surface-bound atomic boron on ruthenium (0001), most favorable site, 1.7 B atoms nm⁻²; r²SCAN+rVV10 on rescaled rev-vdW-DF2 geometries (remark: the same calculation in rev-vdW-DF2 missed its lab check on pure metals); adsorption energy (B taken from gaseous BH3 minus 3/2 H2, negative if exothermic) -1.15 eV